Computed values

According to HSE06, Ga substituting for B in h-BN [P63/mmc] (3.12% Ga) has a calculated widest gap near the Fermi level of 5.129 eV and a calculated gap between filled and empty levels of 5.129 eV. As measured, undoped BN (h-BN, P63/mmc) has a band gap of 6.1 eV.

According to HSE06, Cl_O (next to 4 Mg and 2 Ni) in MgNiO₂ [Pmmm] (1 in every 24 substituted) (remark: doubtful) has a calculated widest gap near the Fermi level of 0.934 eV.

According to r2SCAN, Si_Al (4-fold site) in MgInAlO₄ [Cm] (1 in every 4 substituted) has a calculated widest gap near the Fermi level of 1.767 eV and a calculated gap between filled and empty levels of 0.000 eV.

At the HSE06 level, Ge_P⁰ in NaGeP [P6₃mc] (24-atom supercell) shows a calculated widest gap near the Fermi level of 0.763 eV and a calculated gap between filled and empty levels of 0.000 eV.

At the HSE06 level, Au substituting for Ag in LiAgSO4 [I-4] (1 in 5) shows a calculated widest gap near the Fermi level of 4.397 eV and a calculated gap between filled and empty levels of 4.397 eV.

At the r2SCAN level, Rb₄HfTe₄ [I-42m] shows a calculated widest gap near the Fermi level of 2.702 eV and a calculated gap between filled and empty levels of 2.702 eV.

According to HSE06, Cd₈S₄SeTe₃ [Pm] has a calculated widest gap near the Fermi level of 1.006 eV and a calculated gap between filled and empty levels of 1.006 eV.

According to LDA, ScGa₃Al₂N₆ [P-4m2] has a calculated widest gap near the Fermi level of 2.382 eV and a calculated gap between filled and empty levels of 2.382 eV.

At the HSE06 level, P_O in cubic double perovskite Sr₂GaTaO₆ (1 in every 18 substituted) (remark: doubtful: the cell's symmetry or starting geometry may have kept it from a lower structure) shows a calculated widest gap near the Fermi level of 1.289 eV and a calculated gap between filled and empty levels of 0.997 eV.

According to HSE06, Si_P (site 2 of 4) in ordered GaP₀.₈Sb₀.₂ [R3m] (1 in every 16 substituted) has a calculated widest gap near the Fermi level of 0.756 eV and a calculated gap between filled and empty levels of 0.000 eV.

According to HISS, cubic Zr₃N₄ has a calculated widest gap near the Fermi level of 2.047 eV and a calculated gap between filled and empty levels of 2.047 eV. In the lab, it shows a band gap of 1.6 eV (cubic Th3P4 type, direct; spectroscopy combined with theory, soft X-ray spectroscopy).

According to SOGGA, Cl_O (next to 1 Cu and 2 Mo) in CuMoO₄-III (12.5% Cl substitution) (remark: not the ground state) has a calculated widest gap near the Fermi level of 1.091 eV and a calculated gap between filled and empty levels of 0.000 eV.